{"formula": "RbKHf6Ti9C12O6", "sg": "No. 149", "case": "face: (1 1 -4)", "xc": "r2SCAN", "remark": "with most of the surface rearranged", "average surface energy γ_avg of the Wulff particle [J/m2]": 0.73, "percentage of total facet area from the dominant form in the equilibrium morphology [%]": 62, "Wulff shape flatness": 3.9, "elongation of the Wulff shape": 1, "sphericity of the Wulff shape": 0.64, "formation energy at a particle size of 5 nm [eV per atom]": -1.535}